Simulation summary

According to MACE-MPA-0 (machine-learned potential), the (1 1 1) facet of ordered Mg0.75Cd0.25 in Pm-3m, cubic (5.1 Å film) has a specific surface energy of 0.53 J/m^2.
At the MEAM (force field) level, the (0 0 1) facet of Ni in Fm-3m, cubic (15.8 Å film) shows a specific surface energy of 1.94 J/m^2. In experiments on Ni (Fm-3m), the mean surface energy is 1.81 J/m² (at the melting point).
At the MACE-MPA-0 (machine-learned potential) level, the (1 1 0) facet of c-BN (5.1 Å film) shows a specific surface energy of 2.63 J/m^2.
At the DFT (LDA) level, the (1 1 0) facet of MgO in Fm-3m, cubic (13.4 Å film) shows a specific surface energy of 2.72 J/m^2. As measured, MgO (Fm-3m) has a mean surface energy of 1.04 J/m² (total surface energy, extrapolated to 0 K, heat of solution).
At the PET-MAD-S 1.6 (machine-learned potential) level, the (11-20) facet of HfTa in R-3m, rhombohedral (7.6 Å film) shows a specific surface energy of 2.19 J/m^2.
At the PET-OMat-S (machine-learned potential) level, the (0 0 1) facet of Ir2Al9 in P21/c, monoclinic (8.7 Å film) shows a specific surface energy of 1.54 J/m^2.
According to PBE+D3(BJ), the (0 0 1) facet of CsBSe3 in P21/c, monoclinic (6.1 Å film) (remark: doubtful: it includes the strain energy of another functional's geometry) has a specific surface energy of 0.34 J/m^2.
At the MACE-MPA-0 (machine-learned potential) level, the (11-20) surface of TaCu in R-3m (9.8 Å film) shows a specific surface energy of 1.83 J/m^2.
At the DFT-PBE level, the (11-20) facet of GaP in R-3m, rhombohedral (3.9 Å film) shows a specific surface energy of 0.67 J/m^2. In the lab, GaP (zinc-blende, F-43m) shows a surface energy of 1.9 J/m² ((110) face).
At the DFT-PBEsol level, the (110) surface of LiNiAl2 in Fm-3m (6.2 Å film) (remark: doubtful: it includes the strain energy of another functional's geometry) shows a specific surface energy of 1.41 J/m^2.
According to PET-OMat-S (machine-learned potential), the (11-20) facet of NaSbSSe in R3m, rhombohedral (10.2 Å film) has a specific surface energy of 0.32 J/m^2.
At the DFT-PBEsol level, the (1 0 1) facet of L10 NiFe (8.1 Å film) shows a specific surface energy of 2.51 J/m^2.